With r2SCAN, we obtain for V-doped Ni at 850 K a free energy of segregation to grain boundaries of -0.203 eV, a segregation energy at the deepest site of -0.264 eV and a volume added per dissolved atom of 1.738 Å³. Calculations on H-doped W at 700 K with r2SCAN yield a free energy of segregation to grain boundaries of -0.989 eV, a segregation energy at the deepest site of -1.198 eV and a volume added per dissolved atom of 2.796 Å³. Calculations on Sr-doped Ag at 800 K with r2SCAN yield a free energy of segregation to grain boundaries of -0.822 eV, a segregation energy at the deepest site of -1.094 eV and a volume added per dissolved atom of 18.177 Å³. With r2SCAN, we obtain for Se in hcp Co at 600 K a free energy of segregation to grain boundaries of -0.276 eV, a segregation energy at the deepest site of -0.397 eV and a volume added per dissolved atom of 5.362 Å³. Calculations on Nb in Ag at 450 K with r2SCAN yield a free energy of segregation to grain boundaries of -0.105 eV, a segregation energy at the deepest site of -0.136 eV and a volume added per dissolved atom of 2.103 Å³. With r2SCAN, we obtain for Sn-doped W at 550 K a free energy of segregation to grain boundaries of -1.556 eV, a segregation energy at the deepest site of -1.823 eV and a volume added per dissolved atom of 3.566 Å³. Calculations on Mo-doped Ir at 600 K with r2SCAN yield a free energy of segregation to grain boundaries of -0.175 eV, a segregation energy at the deepest site of -0.265 eV and a volume added per dissolved atom of 0.949 Å³. With r2SCAN, we obtain for O-doped Rh at 500 K a free energy of segregation to grain boundaries of -1.173 eV, a segregation energy at the deepest site of -1.496 eV and a volume added per dissolved atom of 11.909 Å³. Calculations on Ti-doped Ta at 900 K with r2SCAN yield a free energy of segregation to grain boundaries of -0.387 eV, a segregation energy at the deepest site of -0.506 eV and a volume added per dissolved atom of -1.028 Å³. With r2SCAN, we obtain for Pt-doped Al at 500 K a free energy of segregation to grain boundaries of -0.591 eV, a segregation energy at the deepest site of -0.788 eV and a volume added per dissolved atom of -4.757 Å³. Calculations on Ir-doped Pt at 450 K with r2SCAN yield a free energy of segregation to grain boundaries of -0.003 eV, a segregation energy at the deepest site of -0.129 eV and a volume added per dissolved atom of -1.123 Å³. With r2SCAN, we obtain for Sn-doped Ag at 500 K a free energy of segregation to grain boundaries of -0.156 eV, a segregation energy at the deepest site of -0.277 eV and a volume added per dissolved atom of 5.849 Å³. Calculations on Pt-doped Pd at 500 K with r2SCAN yield a free energy of segregation to grain boundaries of -0.078 eV, a segregation energy at the deepest site of -0.102 eV and a volume added per dissolved atom of 0.218 Å³. With r2SCAN, we obtain for Sc in Pt at 500 K a free energy of segregation to grain boundaries of -0.119 eV, a segregation energy at the deepest site of -0.315 eV and a volume added per dissolved atom of 2.056 Å³. Calculations on Ru in Al at 750 K with r2SCAN yield a free energy of segregation to grain boundaries of -0.524 eV, a segregation energy at the deepest site of -0.571 eV and a volume added per dissolved atom of -7.594 Å³. Calculations on Cl in W at 600 K with r2SCAN yield a free energy of segregation to grain boundaries of -2.774 eV, a segregation energy at the deepest site of -3.255 eV and a volume added per dissolved atom of 0.544 Å³. Calculations on Br-doped Mo at 850 K with r2SCAN yield a free energy of segregation to grain boundaries of -1.491 eV, a segregation energy at the deepest site of -2.413 eV and a volume added per dissolved atom of 1.465 Å³. Calculations on Sn-doped Ru at 450 K with r2SCAN yield a free energy of segregation to grain boundaries of -0.703 eV, a segregation energy at the deepest site of -0.978 eV and a volume added per dissolved atom of 5.986 Å³. With r2SCAN, we obtain for Pt-doped Ag at 450 K a free energy of segregation to grain boundaries of -0.021 eV, a segregation energy at the deepest site of -0.030 eV and a volume added per dissolved atom of -2.991 Å³. With r2SCAN, we obtain for Sn in Ti at 600 K a free energy of segregation to grain boundaries of -0.231 eV, a segregation energy at the deepest site of -0.368 eV and a volume added per dissolved atom of 3.405 Å³. With r2SCAN, we obtain for Co in Ti at 500 K a free energy of segregation to grain boundaries of -0.708 eV, a segregation energy at the deepest site of -1.037 eV and a volume added per dissolved atom of -6.716 Å³. With r2SCAN, we obtain for Al in W at 400 K a free energy of segregation to grain boundaries of -0.604 eV, a segregation energy at the deepest site of -0.798 eV and a volume added per dissolved atom of -1.425 Å³. With r2SCAN, we obtain for Ag-doped Ru at 550 K a free energy of segregation to grain boundaries of -0.761 eV, a segregation energy at the deepest site of -0.950 eV and a volume added per dissolved atom of 3.072 Å³. Calculations on Hg-doped Ru at 600 K with r2SCAN yield a free energy of segregation to grain boundaries of -0.907 eV, a segregation energy at the deepest site of -1.219 eV and a volume added per dissolved atom of 5.719 Å³.